Calculated properties

Ni8In3Bi (P-6m2), 3 GPa / r²SCAN / density of states within about 0.4 eV of the Fermi energy: 0.685 states/eV per atom
HfNbO4 (I41/a) / SevenNet-0 (machine-learned potential) / enthalpy of formation: -2.91 eV atom⁻¹
K2FeCoSe4 (C2), under biaxial strain of +2.4% in the (001) plane / GGA-PBE / density of states within about 0.2 eV of the Fermi energy: 0.488 states/eV per atom / spin polarization near E_F: 84.76 % / highest spin moment of any atom: 2.771 μB / energy relative to the unstrained structure: 2.522 meV per atom / mean in-plane stress σ_∥ (positive = tensile): 0.636 GPa
B2 PtAl (Pm-3m) / GGA-PBE / average volume per atom: 14.7 Å³ per atom